Crystal, Symmetry, System, experiment, Theory, Result
TaAl intermetallic, "Pm-3m, #221", -, TaAl (phase not stated): formation enthalpy -19.2 kcal/mol (298 K), PBEsol, E_f 0.09 eV per atom
sodium lanthanum zirconium oxide NaLaZr2O6, "Pmma, #51", "ordered, space group Pmma, 67% unlike pairs", -, PBE, orientationally averaged effective hole mass (harmonic average) 1.873 m₀; total-energy difference E − E(ordered Imm2) -9.709 meV atom⁻¹